## gadolinium tantalate in P2/c
r²SCAN results
shortest Ta–O bond length: 1.87 Å
shortest Gd–O bond length: 2.32 Å

## SnRuLi₂N in P4/mmm
r²SCAN results
shortest Ru–N bond length: 1.90 Å
shortest Li–N bond length: 2.08 Å
shortest Li–Sn bond length: 2.82 Å

## AlCuSr₂ in R3m
r²SCAN+rVV10 results
shortest Cu–Al bond length: 2.54 Å
shortest Sr–Cu bond length: 3.29 Å
shortest Sr–Al bond length: 3.30 Å

## Bi₂Mg in Cmcm
r²SCAN+rVV10 results
shortest Mg–Bi bond length: 3.11 Å

## Ta₂Lu₂O₇ in Fd-3m
r²SCAN results
shortest Ta–O bond length: 2.05 Å
shortest Lu–O bond length: 2.20 Å

## TiPt₃Na₄O₈ in C2/m
r²SCAN results
shortest Ti–O bond length: 1.95 Å
shortest Pt–O bond length: 2.03 Å
shortest Na–O bond length: 2.27 Å

## Ba5BiPo4O15 in C2/m
r²SCAN results
shortest Po–O bond length: 2.12 Å
shortest Bi–O bond length: 2.27 Å
shortest Ba–O bond length: 2.69 Å

## TiCu₄S₄ in I-42m
r²SCAN results
shortest Ti–S bond length: 2.29 Å
shortest Cu–S bond length: 2.31 Å

## AlGa₃N₄ in Pm
r²SCAN results
shortest Al–N bond length: 1.89 Å
shortest Ga–N bond length: 1.94 Å

## La₆CN₂ in C2/m
r²SCAN+rVV10 results
shortest La–N bond length: 2.51 Å
shortest La–C bond length: 2.59 Å

## C7H7N2NdO8 in P-1
r²SCAN+rVV10 results
shortest O–H bond length: 0.98 Å
shortest C–H bond length: 1.08 Å
shortest C–O bond length: 1.24 Å
shortest C–N bond length: 1.33 Å
shortest Nd–O bond length: 2.45 Å

## LaVOSe2 in C2/m
r²SCAN results
shortest V–O bond length: 1.98 Å
shortest La–O bond length: 2.41 Å
shortest V–Se bond length: 2.57 Å

## beta-Sr2SiO4 in P21/c
r²SCAN results
shortest Si–O bond length: 1.62 Å
shortest Sr–O bond length: 2.40 Å

## Sc₅SeS₅ in C2/m
r²SCAN results
shortest Sc–S bond length: 2.53 Å
shortest Sc–Se bond length: 2.62 Å

## Sn₂Ca₃O₇ in Cmc2₁
r²SCAN results
shortest Sn–O bond length: 2.04 Å
shortest Ca–O bond length: 2.26 Å

## Ta₃In₂Cl₉ in C2/m
r²SCAN+rVV10 results
shortest Ta–Cl bond length: 2.46 Å
shortest In–Cl bond length: 2.90 Å